a single Cu adatom on Cu(111) with Ru in a quarter of its top layer
functional: transition-state theory on PBEsol
remark: not checked against measurements; the added element's arrangement is assumed
jump rate per path along the easiest diffusion direction at 25 °C: 1.1e+10 s⁻¹
jump rate per path along the easiest diffusion direction at 100 °C: 3.3e+10 s⁻¹
jump rate per path along the easiest diffusion direction at 250 °C: 1.1e+11 s⁻¹